Calculated properties

O vacancy in the vicinity of the a-SiO₂/a-ZrO₂ interface, d_int = 0.3 Å (in a-ZrO₂, from interface #1) / DFT-r2SCAN (remark: one site in one model; shallow levels aren't counted; a lower structure may be missing) / thermodynamically stable charge state with EF at the valence band maximum of amorphous ZrO₂ 2 e / thermodynamically stable charge state for EF at the a-ZrO₂ CBM -1 e
GaN, Sn–vacancy defect pair (Sn_Ga–v_N), charge +1, spin 1/2, about C1 symmetry, nucleus: Sn with 3 N at 2.10 to 2.13 Å, part of the defect, 3.04 Å from the atom with the most spin / DD-PBE0 on HSE06 geometries (remark: the isotropic part lacks core polarization) / Fermi contact term of the ¹¹⁹Sn hyperfine interaction -1269 MHz / A_dip(¹¹⁹Sn) (A∥ = A_iso + 2A_dip) -114 MHz
antiparallel bilayer of GaSe-type AlS on GaS sliding from AbbA BaaB to AbbA CbbC stacking, stacking sequence read from the bottom up, capital letters denote anions, lattice-matched by strain / HSE06-D3(BJ) on r2SCAN+rVV10 geometries (remark: not checked against measurements) / change in the electrostatic potential discontinuity, top-side minus bottom-side vacuum 19.3 mV / out-of-plane 2D switchable polarisation (magnitude of ΔPz/2) 0.086 pC/m
Ni (Fm-3m, #225), freestanding 1.4 nm (111) film, 7 atomic layers thick, [10-1] transport direction, T = 300 K / r2SCAN on rescaled PBEsol geometries (remark: not checked against measurements) / ballistic-limit G/W 26.9 G₀/nm / ballistic conductance per unit cross-sectional area 1.48 ×10¹⁵ S/m² / ballistic conductance per unit area relative to bulk 0.874 / ratio of electrical conductivity to that of the bulk for a common constant relaxation time 0.920 / relative contribution of the majority spin channel to the total ballistic conductance 39 %
a-InGaZnO (In:Ga:Zn = 3:1:2), O atom (neighbours Ga at 1.86 Å (which has 4 O), Ga at 1.89 Å (4 O), Ga at 1.98 Å (3 O); 3.29 Å from the defect) at an O vacancy (charge 0; the missing O was bonded to 2 In, 1 Ga and 1 Zn; nearest metals In at 1.7 Å, Ga at 1.8 Å, In at 2.7 Å, Zn at 2.7 Å and Ga at 3.6 Å) / r2SCAN with half a core hole (remark: such values missed their lab check; a learned potential made the glass) / change in oxygen K-edge X-ray absorption onset energy from that of the same atom without the defect -0.71 eV / O K-edge XAS centroid shift vs. the same atom in the defect-free structure -0.31 eV
a-InGaZnO (In:Ga:Zn = 1:3:6), O atom (bonded to 1 In, 1 Ga and 1 Zn; to 1 In, 1 Ga and 2 Zn without the defect; 2.67 Å from the defect) at an O vacancy holding one H (charge -1; as H on metal; the missing O was bonded to 1 In, 1 Ga and 2 Zn; nearest metals Zn at 1.6 Å, Zn at 1.8 Å, Ga at 2.2 Å, In at 2.3 Å and Zn at 2.6 Å) / DFT-r2SCAN (remark: not checked against measurements; a learned potential made the glass; it may ionize in a larger cell; metals trap two of the electrons, and in HSE06 such forms are almost never as stable as charge +1; without the cell's charged background, about 0.2 eV higher per unit of positive charge; with the core hole its sign may differ) / initial-state chemical shift of the O 1s binding energy from its mean in the defect-free film -0.31 eV / defect-induced initial-state shift in the O 1s binding energy of the same atom -0.16 eV
(101) surface of α-cristobalite SiO₂ with a single-silanol density of 4.9 nm⁻², C atom (in C8H19MoN2S; bonded to N and 3 C; one of 2 alike) of the adsorbed product of the step O-Mo(NtBu)2(NMe2)* + H2S → O-Mo(NtBu)2(SH)* + HNMe2 (earlier: Mo(NtBu)2(NMe2)2 binds at O-H and loses NMe2 as HNMe2), at a coverage of 0.61/nm² / r2SCAN+rVV10 (remark: the product may have lower forms) / r(C-N) 1.45 Å / internuclear distance of the carbon-carbon bond 1.53 Å / height above the topmost non-hydrogen atom of the adsorbate-free surface 2.7 Å
MgO, Hf atom occupying a Mg lattice site (Hf_Mg), charge 0, spin 1, about C2h symmetry, nucleus: O with 5 Mg at 2.04 to 2.13 Å and 1 Hf at 2.19 Å, 2.19 Å from the atom with the most spin, mean of 2 alike / r2SCAN on HSE06 geometries / ¹⁷O quadrupole coupling constant -0.96 MHz / local spin population from Voronoi analysis 0.080 electrons
gas-phase dissociation SbMe2Ph → SbMePh + CH3 / r2SCAN-D4//ωB97X-D3(BJ) (remark: not checked against measurements) / BDE at 0 K 2.21 eV
additional Sn atom in carbon-doped oxide (SiCOH) with one methyl per Si atom, EF − E_VBM = Eg/2 / r2SCAN+rVV10 on r2SCAN geometries (remark: not checked against measurements; the glass is a bond-switching model; a higher charge may be more stable; no lower charge was tried) / preferred charge state 0.00 e
amorphous oxide of Ga and Zn in the atomic ratio 1:2, O atom (bonded to 2 Ga and 1 Zn; 2.76 Å from the defect) at interstitial H (charge -1; as a hydroxyl; nearest metals Ga at 2.4 Å, Ga at 2.6 Å, Zn at 2.6 Å, Zn at 2.8 Å and Zn at 3.0 Å) / DFT-r2SCAN (remark: not checked against measurements; a learned potential made the glass; metals trap two of the electrons, and in HSE06 such forms are almost never as stable as charge +1; without the cell's charged background, about 0.2 eV higher per unit of positive charge; with the core hole its sign may differ) / initial-state chemical shift of the O 1s binding energy from its mean in the defect-free film -0.21 eV / defect-induced initial-state shift in the O 1s binding energy of the same atom -0.15 eV
aqueous cleavage of the Si-P bond in Si(OH)₃-PH₂ (cluster model of phosphorus-doped silicon) by OH⁻, 3 added explicit waters, c(etchant) = 1 mol/L, along the associative path / DLPNO-CCSD(T)/CBS//B3LYP-D4 plus ωB97M-V/SMD solvation (remark: this method missed its lab check) / ΔG‡(25 °C, largest rise from reactants or any earlier minimum) 57.3 kJ mol⁻¹ / lg(k/s⁻¹) per bond from Eyring theory at 25 °C and c(etchant) = 1 mol/L 2.8
a bilayer of HfSSe (Se-Hf-S from the bottom) on ZrS2 in AbC AcB stacking, sites lettered from the bottom, anions in capitals, strained to a common lattice / DFT (LDA) (remark: not checked against measurements) / absolute VBM position (referenced to the vacuum above) -5.766 eV / conduction-band minimum (CBM) measured from the upper-surface vacuum level -5.394 eV
fluorinated α-Al2O3(0001), with 15.3 bridging F per nm², then modified (O replaced by 2 F: 4.4 per nm²), recoil ejection of AlF from the surface, whole-group outward normal kick of AlF (shared ligands counted), surface bonds 5 Al-F + 1 F-Al, Al depth 1.17 Å below the highest atom, 1.37 nm² cell at 0 K / HSE06 on r2SCAN geometries (remark: not checked against measurements) / energy to remove a neutral AlF fragment to infinity without any relaxation 15.38 eV
C DB (three Si back bonds) with the DB atom replaced by B near the interface of SiO₂ on the (0001) and (000-1) faces of 4H-SiC, 1.0 Å deep in 4H-SiC, interface 2, C-face (000-1) 4H-SiC/SiO₂ / DFT-HSE06 (remark: one site in one model; this method missed its lab check) / isotropic part of the 11B hyperfine tensor at the atom with the largest spin, charge state -1 156.5 MHz
amorphous oxide of In and Ga in the atomic ratio 1:2, O atom (bonded to 1 In and 2 Ga at 1.79 to 2.10 Å), quenched structure 6, no defects / r2SCAN with semicore states (remark: such values missed their lab check; a learned potential made the glass; the sign means little, as η is near 1) / ¹⁷O NMR quadrupolar coupling parameter C_Q 4.59 MHz
an O vacancy with added H near the interface of Al2O3 on GaN(0001), 1.1 Å into the amorphous Al2O3 from interface 2, the N face, (000-1), of GaN against Al2O3 / DFT-HSE06 (remark: one site in one model; shallow levels aren't counted; the passivant doesn't stay bonded at the defect; the defect moves or rebonds away from this site; includes a wider rearrangement of the stack; its depth differs with its charge) / lowest-energy charge state with the Fermi level at the GaN valence band edge 3 e / stable charge q at the GaN conduction-band edge Fermi level position 1 e
bare A face of InP(111) reconstructed with 2×2 periodicity, reaction CCl4(g) → CCl3* + Cl* (dissociative adsorption; CCl3 goes to the P atom and Cl to the In atom) at two bonded surface atoms (bare In and bare P), surface supercell of 1.80 nm² / transition-state theory on RPBE//r2SCAN+rVV10 (remark: r2SCAN+rVV10 missed its lab check on barriers) / log10 of the reaction rate per free site in s⁻¹ from the gas at 1 Torr and 400 °C -2.4 / log10 of the reaction rate per free site in s⁻¹ from the gas at 1 Torr and 550 °C -1.4 / log10 of the reaction rate per free site in s⁻¹ from the gas at 1 Torr and 700 °C -0.7
monoclinic (P21/c) HfO2 with Y on 12.5% of the cation sites, Ti on 6.25% of the cation sites and compensating vacancies on 3.12% of the O sites, stress-free, one quasi-random Hf26Y4Ti2O62 cell / DFT-r2SCAN (remark: not checked against measurements; the polar phase is strongly distorted) / energy difference from the polar Pca2_1 phase, E − E(Pca2_1) -38.9 meV per formula unit
half-cell reaction [WOF₂(OH)₂]⁻(aq) + H₂O + H⁺(aq) + e⁻ ⇌ [WF₂(OH)₃(H₂O)]⁻(aq) in water / PBE0-D3(BJ)/SMD//B3LYP-D4 with 12 explicit outer waters (remark: the method's mean absolute error on like measurements is 0.19 V) / standard reduction potential E° versus the standard hydrogen electrode -1.02 V
gas-phase insertion Si(CH3)3(N(CH3)2) + SiHCl → CH3N(CH3)Si(CH3)2SiHClCH3 / transition-state theory with Eckart tunneling on ωB97M-V//ωB97X-D3(BJ) (remark: this method missed its lab check on rates; may be far slower at low pressure) / log10 P_rxn (per collision, T = 100 °C, high-pressure limit) -14.5 / log10 P_rxn (per collision, T = 200 °C, high-pressure limit) -12.9 / log10 P_rxn (per collision, T = 300 °C, high-pressure limit) -11.8 / log10 P_rxn (per collision, T = 400 °C, high-pressure limit) -11.0
HfSiO₄ (I4₁/amd, #141), hafnium–oxygen divacancy (v_Hf–v_O), in the q = 0 charge state / DFT-r2SCAN / Bader partial charge q on one oxygen atom lying 3.0 Å from the defect center -0.84 e / Bader charge of one O atom 3.2 Å from the defect center (lower value of the 2 types at that distance) -1.49 e / Bader charge on a single O atom at 3.2 Å from the defect centre, the higher of 2 distinct values there -1.42 e / Bader partial charge q on one oxygen atom lying 3.3 Å from the defect center -1.48 e / Bader partial charge q on one silicon atom lying 3.3 Å from the defect center 3.18 e / mean Bader charge per atom for 2 O atoms lying 3.4 Å from the defect center -1.47 e
GaAs, Ta atom occupying a Ga lattice site (Ta_Ga), charge +1, spin 1/2, about D2d symmetry, nucleus: Ga with 4 As at 2.45 Å, 8.02 Å from the atom with the most spin, mean of 8 alike / PBEsol on HSE06 geometries / local spin population from Voronoi analysis 0.002 electrons
single tungsten adatom on Cu(111) whose surface layer is a quarter Mg / r2SCAN+rVV10 (remark: this method missed its lab check on metal adatoms; functionals disagree on its spin; the added element's arrangement is assumed) / energy of adsorption from the free atom (negative for stable adsorption) -3.625 eV
aqueous-phase rupture of the Si-H bond of the Si model Si(SiH₃)₂(OH)-H by F⁻ accompanied by NH₄⁺, microsolvated by 3 additional H2O, c(preassociated etchant) = 1 mol/L, associative path / ωB97M-V/SMD//B3LYP-D4 (remark: this method missed its lab check) / reactant-complex free energy at 25 °C, referenced to the free reactants 18.0 kJ mol⁻¹ / G_rel of the 1st TS (forming Si–F bond, 25 °C, zero at separated reactants) 36.9 kJ mol⁻¹ / ΔG(separated reactants → intermediate adduct) at 25 °C 29.9 kJ mol⁻¹ / relative Gibbs energy of TS2 (Si-H cleavage and H transfer, 25 °C, separated reactants = 0) 70.9 kJ mol⁻¹ / Gibbs free energy change from the separated reactants to the product complex at 25 °C -48.3 kJ mol⁻¹
clean AlAs(001)-c(4×4)β, reaction Al(CH3)3(g) → Al(CH3)2* + CH3* (dissociative adsorption) at the two atoms of one dimer (bare As and bare As), the dimer is the middle one of its block, 1.28 nm² cell / RPBE//r2SCAN+rVV10 (remark: r2SCAN+rVV10 missed its lab check on barriers) / energy barrier relative to the adsorbed reactants 1.59 eV / E(TS) − E(separated reactants) 1.75 eV / reverse barrier 1.72 eV / overall ΔE‡ (greatest rise from any state to any that follows it) 1.75 eV
adsorbate-free wurtzite-structure ZnO(10-10), ordered monolayer of the alcohol C18H38O (R-OH → RO* + H*, R = octadecyl, H* on a surface anion), areal density 2.98 nm⁻², 1-molecule supercell / BEEF-vdW on rev-vdW-DF2 geometries (remark: this kind of calculation missed its lab check; such changes were mostly too negative) / work function change upon coating (vacuum level shift, no band bending) -0.67 eV
Al₇BN₈ (Cm, #8), Nb atom occupying an Al lattice site (Nb_Al), ordered alloy, 4b site with 4 N nearest neighbors at an average distance of 1.90 Å, under the growth conditions most favorable for the defect, Δμ_Nb = -0.81 eV and Δμ_Al = -1.41 eV relative to the elemental phases / r2SCAN with HSE06 band edges (remark: the host itself is unstable; the chemical potentials are unsure; not checked against measurements) / defect formation enthalpy with the Fermi energy at midgap 1.64 eV
SiO₂/Si₃N₄, Si dangling bond (backed by three N) with Al in place of the Si (charge 0; 1.8 Å into the amorphous Si3N4 from the interface; nearest its centre are Al at 0.0 Å, N at 1.8 Å and N at 1.8 Å) in a stack / PBEsol on HSE06 geometries (remark: atoms' shifts narrowly missed their lab check; one small model of the interface) / defect-induced Si 2p core-level binding energy shift (initial-state approximation, single atom at 3.2 Å from the defect centre, lower-valued of 2 groups there) -0.21 eV / initial-state ΔBE(Si 2p) due to the defect (single atom, higher ΔBE of 2 site types 3.2 Å from defect center) -0.14 eV / defect-induced initial-state N 1s core-level shift for one atom 3.3 Å from the defect center 0.02 eV / defect-induced initial-state O 1s binding-energy shift averaged over 2 atoms 3.4 Å from the defect center 0.01 eV / defect-induced initial-state N 1s core-level shift for one atom 3.4 Å from the defect center 0.02 eV / defect-induced initial-state N 1s core-level shift for one atom 3.6 Å from the defect center -0.01 eV
4H-SiC (P63mc), Sc on Si's site next to interstitial H, in its lowest form at each charge / DFT-HSE06 (remark: not checked against measurements) / relaxation volume of the defect with charge -2, electron chemical potential at the VBM 12.6 Å3 / trace of the relaxation volume tensor for q = -2, EF at the CBM 11.8 Å3 / strain derivative of the defect formation energy, dE_f/dε, for biaxial tension in the (001) plane, q = -2, EF at the VBM -299 meV/% / dE_f/dε for uniaxial stress ∥ [100] (ε > 0 in tension, q = -2, EF = E_VBM, min. over orientations) -120 meV/% / max ∂E_form/∂ε for [100] uniaxial stress, tension positive, maximum taken over orientations, charge state q = -2, εF = VBM -115 meV/%
gaseous SiF3(iPr-amd), name: (N,N'-diisopropylacetamidinato)trifluorosilane / B2GP-PLYP-D3(BJ)//ωB97X-D3(BJ) (remark: not checked against measurements; the ion is at best metastable) / anion VDE 1.26 eV
TaC (Fm-3m), Ca migration by the vacancy mechanism, on Ta's site, paired with a vacancy of Ta / optB86b-vdW on r2SCAN geometries (remark: not checked against measurements) / solute–vacancy binding enthalpy at 0 K (positive when the pair is bound) -0.11 eV